amorphous indium gallium oxide with an atomic In:Ga ratio of 1:5, Ga atom (bonded to 4 O at 1.81 to 1.93 Å), defect-free, quenched sample 3 by r2SCAN with semicore states (remark: such values missed their lab check; a learned potential made the glass) → ⁷¹Ga quadrupole coupling constant (C_Q) -25.4 MHz